Calculated properties

| formula | symmetry | functional | elastic constant C44 [GPa] | Poisson's ratio (Hill average) | longitudinal speed of sound in a polycrystal [km/s] | transverse speed of sound in a polycrystal [km/s] | elastic Debye temperature [K] |
|---|---|---|---|---|---|---|---|
| Ti-Ag compound Ti₂Ag | I4/mmm | PET-OMAD-S (machine-learned potential) | 65.85 | 0.362 | 4.633 | 2.155 | 283.7 |
| half-Heusler BiNiMg | - | GGA-PBEsol | 36.75 | 0.280 | 3.941 | 2.177 | 267.6 |